DFT results

- DyPtAu [P-62m]: r²SCAN volume 20.3 Å³ per atom
- Ti$_4$VGa [P2$_1$/m, No. 11]: r²SCAN bulk modulus 117 GPa
- BaRh$_2$O$_4$ [Fd-3m, No. 227]: r²SCAN formation energy -1.49 eV per atom
- PbTiO3 [P2/c]: r2SCANh net magnetic moment 0.00 μB per atom
- NaSrAs [P4/nmm]: r²SCAN shear modulus 26 GPa, Young's modulus 64 GPa
- CsMn$_4$AsS$_3$ [Cmcm, No. 63], (010) facet: r²SCAN surface energy 0.16 J/m²
- InAlSe$_2$S [Cmc2$_1$, No. 36]: r2SCAN+rVV10 formation energy -0.89 eV per atom
- Cs2NaLuAl2V8Si14O46 [P2]: r2SCAN+U+rVV10 density 3.29 g/cm³, energy above competing phases 106 meV/atom
- K$_3$TlSc$_2$S$_6$ [C2/m, No. 12]: HSE06 calculated band gap 2.06 eV
- Zn$_2$SnSb$_2$ [C2/m, No. 12]: r2SCAN+rVV10 volume 27.8 Å³ per atom
- Mg$_3$TaO$_5$ [P3, No. 143]: r²SCAN net magnetic moment 0.00 μB per atom
- orthorhombic ZnSnN$_2$ [Pna2$_1$, No. 33]: an optimally tuned hybrid with spin-orbit coupling calculated band gap 1.34 eV